| Formula | Space group | Theory | Remark | Formation energy from the elements [eV atom⁻¹] |
|---|---|---|---|---|
| Ti4WCu3 | P4/mmm | r²SCAN | - | -0.06 |
| HfTiCo2B6 | C2/m | OFR2 | doubtful: it includes the strain energy of another functional's geometry | -0.73 |
| Mn2CrB6 | P6/mmm | PBEsol | - | -0.34 |
| Ca2LaYIn4Si4 | C2/m | PBEsol | - | -0.37 |
| Zr5Tl | P-62m | r2SCAN-L | doubtful: it includes the strain energy of another functional's geometry | 0.00 |
| HfSiC2 | Pmm2 | PBEsol | - | 0.38 |
| TiAl6 | C2/m | HSE06 | - | -0.11 |
| LaNi4Al2 | I4/mmm | PBEsol | - | -0.48 |
| Co5PbGe | P4/mmm | r²SCAN | doubtful: the cell isn't fully relaxed | 0.41 |
| CuGa4AlTe8 | P-42m | SCAN+rVV10 | doubtful: it includes the strain energy of another functional's geometry | -0.31 |
| Na4Y2ScInSe8 | C2/m | MACE-MPA-0 (machine-learned potential) | - | -1.45 |
| Co3Ni4 | R3 | WC | doubtful: it includes the strain energy of another functional's geometry | 0.00 |
| KGeBi | P63mc | PET-OMat-S (machine-learned potential) | - | -0.16 |
| CdZnTe2 | Aem2 | vdW-DF-C09 | doubtful: it includes the strain energy of another functional's geometry | -0.23 |
| MnCoGe | P6_3/mmc | r²SCAN | doubtful | -0.19 |
| WTiV2O8 | Cm | TM | doubtful: it includes the strain energy of another functional's geometry | -2.44 |